Sn2Si5C4Ge3 (#1), neutral silicon vacancy (site 2 of 5), relative to the pure elements, supercell of 28 atoms
functional: r²SCAN
formation energy: 0.33 eV

La8RuIrPt2 (P2/m), neutral La vacancy (next to 1 Ir and 2 Pt), 24-atom cell, from the pure elements
functional: PET-OMat-S (machine-learned potential)
formation energy: 2.13 eV

intermetallic W3Mo3Ni2 (#99), neutral tungsten vacancy (next to 4 Mo, 4 Ni and 4 W), relative to the pure elements, supercell of 32 atoms
functional: mBEEF
remark: doubtful: it includes the strain energy of another functional's geometry
formation energy: 2.58 eV

BaGaSnSb3 (P21/m), neutral Sb vacancy (next to 2 Ba, 3 Ga and 1 Sn), 24-atom cell, from the pure elements
functional: HSE06
remark: doubtful: it includes the strain energy of another functional's geometry
formation energy: 1.68 eV

Ba4GeTeI2 (#10), neutral germanium-on-tellurium antisite defect, relative to the pure elements, supercell of 32 atoms
functional: TM
remark: doubtful: it includes the strain energy of another functional's geometry
formation energy: 3.30 eV

MgZn5S5Se (Cm), neutral Zn vacancy (site 1 of 5), 36-atom cell, from the pure elements
functional: r2SCAN+rVV10
remark: doubtful: it includes the strain energy of another functional's geometry
formation energy: 4.28 eV

intermetallic IrRhIn2 (#123), neutral rhodium-on-indium antisite defect, relative to the pure elements, supercell of 32 atoms
functional: HSE06
remark: doubtful: it includes the strain energy of another functional's geometry
formation energy: 1.52 eV

tetragonal GeP (#107), neutral phosphorus-on-germanium antisite defect, P-rich limit, 32-atom supercell
functional: PET-OMat-S (machine-learned potential)
formation energy: 0.38 eV

scandium sulfide (Sc2S) (#186), neutral scandium vacancy (site 1 of 2), Sc-rich limit, 24-atom supercell
functional: PBEsol
formation energy: 2.08 eV

rubidium oxide (RbO8) (#123), neutral oxygen vacancy, O-rich limit, 36-atom supercell
functional: HSE06+D3(BJ)
remark: doubtful: it includes the strain energy of another functional's geometry
formation energy: 0.03 eV

In4N2PAs (#156), neutral nitrogen vacancy (site 2 of 2), relative to the pure elements, supercell of 32 atoms
functional: PBEsol
formation energy: 0.51 eV

IrIn2O6 (Pnnm), neutral O vacancy (next to 1 Ir), 36-atom cell, from the pure elements
functional: HSE06
remark: doubtful: it includes the strain energy of another functional's geometry
formation energy: 0.50 eV

intermetallic Ru5CoAl6 (#123), neutral cobalt-on-ruthenium antisite defect (site 2 of 3), relative to the pure elements, supercell of 24 atoms
functional: TM
remark: doubtful: it includes the strain energy of another functional's geometry
formation energy: 0.23 eV

Sb6S2Te7 (P-1), neutral Sb vacancy (next to 2 S and 4 Te), 30-atom cell, from the pure elements
functional: HSE06+D3(BJ)
remark: doubtful: it includes the strain energy of another functional's geometry
formation energy: 1.77 eV

Sr2Au3Al4Sb (P-4m2), neutral Sr vacancy, 30-atom cell, from the pure elements
functional: MS1
remark: doubtful: it includes the strain energy of another functional's geometry
formation energy: 2.96 eV

intermetallic PdNi7 (#225), neutral nickel-on-palladium antisite defect, Ni-rich limit, 32-atom supercell
functional: PBEsol
formation energy: 0.05 eV